AsGa in F-43m, tin on the gallium sublattice at the As-core 30° Shockley partial dislocation, Burgers vector 1/6⟨112⟩, line along ⟨110⟩, glide plane (111), core structure: glide set, with its core atoms paired along the line, one defect per 16.0 Å of line by HSE06 on r²SCAN geometries (remark: not checked against measurements) => most stable charge state at the dislocation core with the Fermi level at mid-gap -1 e, most stable charge state in the bulk with the Fermi level at mid-gap 1 e